DFT results

Cu3Ag2Au4 (C2/m) by r²SCAN -> mean atoms-in-molecules (AIM) charge on Cu 0.32 e, mean atoms-in-molecules (AIM) charge on Ag 0.16 e, mean atoms-in-molecules (AIM) charge on Au -0.32 e